Calculated properties

Ge2Si2C in Imm2 by hybrid DFT (HSE06) -> calculated E$_{gap}$ 0.00 eV
PtSTe in F-43m, #216 by DFT (r2SCAN) -> calculated E$_{gap}$ 0.80 eV
hexagonal Li3Sb in P63/mmc, +2.4% biaxial strain in the (0001) plane by PBE0@PBE -> calculated E$_{gap}$ 1.65 eV [experiment: unstrained Li3Sb (α, Na3As type, P63/mmc): band gap 1.0 eV (thermal gap, approximate)]
Ag$_{2}$AsPO$_{6}$ in C2/m, #12 by DFT (r2SCAN) -> calculated E$_{gap}$ 1.68 eV
CuAlTe$_{2}$ in I-42d, #122, under biaxial strain of +1.5% in the (001) plane by DFT (r2SCAN) -> calculated E$_{gap}$ 1.57 eV [experiment: unstrained CuAlTe2 (I-42d): band gap 2.06 eV]
Sc2HfZr3Al6 in C2, Imm2 order with 33% unlike pairs by DFT (r2SCAN) -> calculated E$_{gap}$ 0.00 eV
Cd$_{5}$ZnSe$_{3}$Te$_{3}$ in P3m1, #156 by hybrid DFT (HSE06) -> calculated E$_{gap}$ 1.13 eV
SrMg$_{2}$O$_{3}$ in Immm, #71 by hybrid DFT (HSE06) -> calculated E$_{gap}$ 4.98 eV
TiRh$_{7}$ in Fm-3m, #225, under biaxial strain of -1% in the (110) plane by MS-B86bl -> calculated E$_{gap}$ 0.00 eV
TlRbLi$_{2}$Te$_{2}$ in P4mm, #99 by hybrid DFT (HSE06) -> calculated E$_{gap}$ 1.92 eV
C$_{2}$HCl$_{5}$ in Pnma, #62, +1.6% [001] uniaxial strain by HSE06+D3(BJ) -> calculated E$_{gap}$ 6.08 eV
CoIr$_{3}$ in Pm-3m, #221 by DFT (LDA) -> calculated E$_{gap}$ 0.00 eV